[GGA-PBE] Ru2CoCuAl2 [Cmmm]: atomic volume = 13 Å^3/atom
[GGA-PBEsol] Si3GeO8 [C2]: a = 7.102 Å, b = 7.097 Å, c-axis length = 6.999 Å
[PBE+SOC] AlGa2N2As [P3m1, no. 156], oxygen on the nitrogen site (O_N) (next to 1 Al and 3 Ga), 12.5% O doping (remark: doubtful): mean density of states in a window of roughly ±0.4 eV centred on EF = 0.190 states/eV per atom
[LDA] ordered PbHf0.5Ti0.5O3 [Pmm2, no. 25] (remark: doubtful: it includes the strain energy of another functional's geometry): formation enthalpy = -2.7 eV atom⁻¹
[mBJ] Al5YN6 [P2/m, no. 10]: average electron effective mass = 0.53 m_0
[rVV10] ordered MoSSe0.25Te0.75 [P3m1, no. 156]: mean density of states in a window of roughly ±0.4 eV centred on EF = 0.086 states/eV per atom
[revPBE+D3(BJ)] 3R-GaSe, free-standing 2D crystal, 2-layer slab: electron affinity χ = 3.8 eV [observed: GaSe (phase not stated): electron affinity = 3.35 eV]
[GGA-PBE] Sn3Al3InMg17 [C2, no. 5]: a = 12.12 Å, b = 10.78 Å, c-axis length = 8.178 Å
[r²SCAN] ordered In0.5Ga0.5P0.25As0.5Sb0.25 [Pmm2, no. 25] (remark: doubtful: it includes the strain energy of another functional's geometry): formation enthalpy = -0.3 eV atom⁻¹
[GGA-PBE] ordered CsPbI0.5Br2.5 [I4/mmm, no. 139]: formation enthalpy = -1.3 eV atom⁻¹
[PBE+D3] InCuSe2 [Pmn2_1, no. 31], (100) face, film thickness 4.1 Å (remark: doubtful: it includes the strain energy of another functional's geometry): surface formation energy = 0.5 J/m^2
[GGA-PBE] GaAlIn4P3As3 [Cm, no. 8]: ΔE_mix vs. P1 In4Ga2P3As3 and P1 In4Al2P3As3 = -2.097 meV per atom
[GGA-PBEsol] ordered Ga0.2Al0.8P [Cm, no. 8], arsenic on the phosphorus site (As_P) (site 3 of 5), 1 of 15 replaced: calculated maximum gap around the Fermi energy = 1.357 eV, calculated energy gap between occupied and unoccupied states = 1.357 eV
[LDA] β-HgCu2I4, (101) face, film thickness 16.2 Å: surface formation energy = 0.3 J/m^2
[GGA-PBEsol] NbSe2, neutral vacant niobium site (Va_Nb) in a sheet, Se-rich limit, 36-atom supercell (remark: doubtful: it includes the strain energy of another functional's geometry): energy of formation = 2.4 eV
[GGA-PBEsol] delta′-LiAl3 [Pm-3m], (111) surface, 6.9 Å film: mean nearest-neighbor separation = 2.806 Å, slab thickness between the outermost nuclei = 5.050 Å, minimum interatomic distance = 2.797 Å
[rev-vdW-DF2] ordered In0.5Ga0.5Se0.5Te0.5 [R3m, no. 160], free-standing 2D crystal, 2-layer slab (remark: doubtful: the cell isn't fully relaxed): electron affinity χ = 4.3 eV
[PW91] SnP [I4mm, no. 107], (100) face, film thickness 9.5 Å: electron work function = 4.9 eV
[GGA-PBEsol] PtTiSe2STe, free-standing 2D crystal: enthalpy of mixing from the two-dimensional end members TiPtSe3Te and TiPtS3Te of the same structure type = -2.886 meV per atom
[GGA-PBE] NiFeBeSi [F-43m, no. 216], (110) face, film thickness 5.7 Å (remark: doubtful): electron work function = 4.9 eV
[AM05] Nb4CNS2 [P-3m1, no. 164], (11-20) face, film thickness 8.3 Å (remark: doubtful: it includes the strain energy of another functional's geometry): surface formation energy = 1.7 J/m^2
[GGA-PBE] ordered PdGe0.5Si0.5 [P2_1/m, no. 11]: mean density of states in a window of roughly ±0.4 eV centred on EF = 0.268 states/eV per atom
[optB88-vdW] ZnCuAg [Imma, no. 74]: mean density of states in a window of roughly ±0.4 eV centred on EF = 0.326 states/eV per atom
[GGA-PBEsol] CoRuGeSi [P2_1, no. 4]: atomic volume = 13 Å^3/atom
[GGA-PBEsol] Ti6GaAl5 [C2/m], neutral Ga-on-Al antisite (site 1 of 3), 36-atom cell: mean density of states in a window of roughly ±0.4 eV centred on EF = 0.845 states/eV per atom
[GGA-PBEsol] Si, (110) face, 13.6 Å layer with hydrogen surface passivation (remark: doubtful: it includes the strain energy of another functional's geometry): surface energy referenced to the bulk and molecular H2 = 0.187 J/m^2
[PET-OMat-S (machine-learned potential)] ordered Ga0.5Al0.5P [Pmn2_1, no. 31], neutral vacant aluminum site (Va_Al), 32-atom supercell, elemental reference states: energy of formation = 5.0 eV
[WC] GaInZnTe4 [I-4, no. 82]: reciprocal of the direction-averaged inverse hole effective mass = 0.173 m_0, ΔE_mix vs. I-4 ZnIn2Te4 and I-4 ZnGa2Te4 = 1.084 meV per atom
[GGA-PBEsol] chalcopyrite GaCuSe2 [I-42d, no. 122], (110) face, film thickness 3.9 Å: valence band maximum below the vacuum level = 5.6 eV
[GGA-PBEsol] hcp Y [P63/mmc], (11-20) surface, 5.4 Å film: mean density of states in a window of roughly ±0.2 eV centred on EF = 2.073 states/eV per atom
[PET-OMAD-S+D3(BJ) (machine-learned potential)] ordered Al0.75Ga0.25Te0.5Se0.25S0.25 [P3m1, no. 156]: arithmetic mean of the Voigt and Reuss shear moduli = 16.15 GPa, E_VRH = 41.66 GPa, C11 = 79.07 GPa, C12 = 24.46 GPa, C13 = 17.45 GPa, C33 = 39.64 GPa
[PBE+D4] sinoite (Si2N2O), neutral vacant nitrogen site (Va_N), supercell size: 30 atoms: calculated maximum gap around the Fermi energy = 1.754 eV, calculated energy gap between occupied and unoccupied states = 0.796 eV